Computed values

perovskite europium titanate (Pm-3m), under biaxial strain of -2.4% in the (110) plane | GGA-PBEsol | ρ_calc: 7.265 g/cm3 | average distance from each atom to its closest neighbor: 2.067 angstrom | minimum distance from Ti to its nearest neighbors: 1.893 angstrom | longest Ti–X distance (X = first-shell neighbor): 1.935 angstrom | lattice strain Δd/d0 of the (110) planes: 1.895 %; vs observed: unstrained EuTiO3 (perovskite type, Pm-3m): density = 6.952 g/cm³ (X-ray cell volume)
CuAl3 (P4/mmm) | GGA-PBE | ρ_calc: 3.978 g/cm3 | average distance from each atom to its closest neighbor: 2.670 angstrom | unit cell dimension a: 2.798 angstrom | cell parameter along the c axis: 7.702 angstrom | mean bond length between the Cu site and its 12 nearest neighbours: 2.684 angstrom
Sc2TeO6 (scandium tellurate) (R-3) | GGA-PBEsol | ρ_calc: 3.951 g/cm3 | average distance from each atom to its closest neighbor: 1.944 angstrom | unit cell dimension a: 5.554 angstrom | cell parameter along the c axis: 14.79 angstrom | mean bond length between the Sc site and its 3 nearest neighbours: 2.004 angstrom
ScGa2AlO6 (R3) | GGA-PBE | ρ_calc: 4.983 g/cm3 | average distance from each atom to its closest neighbor: 1.945 angstrom | unit cell dimension a: 5.076 angstrom | cell parameter along the c axis: 13.77 angstrom | mean bond length between the Ga site and its 6 nearest neighbours: 2.049 angstrom